Computed values

Rh$_2$FeSi (Cmcm, no. 63); r2SCAN meta-GGA; electrons per atom (filled shells, Rh 4d): 8.4; band centre from the Fermi level (filled shells, Rh 4d): -3.32 eV; electrons per atom (filled shells, Fe 3d): 6.4; band centre from the Fermi level (filled shells, Fe 3d): -3.89 eV; electrons per atom (filled shells, Si 3p): 2.7; band centre from the Fermi level (filled shells, Si 3p): -4.97 eV
GdBiV$_2$O$_8$ (I-4m2, no. 119); r2SCAN meta-GGA; electrons per atom (filled shells, Bi 6p): 1.1; band centre from the valence band top (filled shells, Bi 6p): -4.04 eV; electrons per atom (filled shells, V 3d): 2.9; band centre from the valence band top (filled shells, V 3d): -3.28 eV; electrons per atom (filled shells, O 2p): 4.8; band centre from the valence band top (filled shells, O 2p): -2.28 eV
In$_3$CrZr$_3$S$_8$ (P2$_1$/m, no. 11); r2SCAN meta-GGA; electrons per atom (filled shells, In 5s): 1.7; band centre from the Fermi level (filled shells, In 5s): -4.45 eV; electrons per atom (filled shells, In 5p): 1.0; electrons per atom (filled shells, Cr 3d): 4.7; band centre from the Fermi level (filled shells, Cr 3d): -3.43 eV; electrons per atom (filled shells, Zr 4d): 2.7
Bi$_2$CoPtO$_8$ (Cmmm, no. 65); r2SCAN+U; electrons per atom (filled shells, Bi 6s): 1.1; band centre from the Fermi level (filled shells, Bi 6s): -9.89 eV; electrons per atom (filled shells, Bi 6p): 1.1; band centre from the Fermi level (filled shells, Bi 6p): -5.21 eV; electrons per atom (filled shells, Co 3d): 7.1; band centre from the Fermi level (filled shells, Co 3d): -2.90 eV